Simulation summary

Calculations on the point defect C_O in monoclinic HfO2 (O_3c site, defect charge -2, N_def = 1×10²⁰ cm⁻³, scattering by carriers omitted, BTE-RTA, 300 K) with r2SCAN + T-matrix and Boltzmann transport (remark: this method missed its lab check on dopants that give free carriers; the defect's scattering is probably a little low; the host's anharmonic force constants fit less well than usual) yield a 50% accumulation frequency of the lattice thermal conductivity of 2.2 THz and a phonon MFP Λ at κ_cum/κ_L = 50% of 38 nm.
With HSE06 ΔSCF on r2SCAN+rVV10 geometries, we obtain for a C atom (in a molecule with no bond to the surface; bonded to 2 H and 2 C; one of 2 alike) of intact adsorbed BuPO3H2 on am-SiO2 with a surface concentration of 4.1 Si-CH3 moieties per nm² (at a coverage of 0.69/nm²) (remark: its lab check passed, but had no case like this; one small patch, and a learned potential made the glass) a BE(C 1s) relative to E_vac of the surface prior to adsorption (single-line experimental calibration) of 289.85 eV.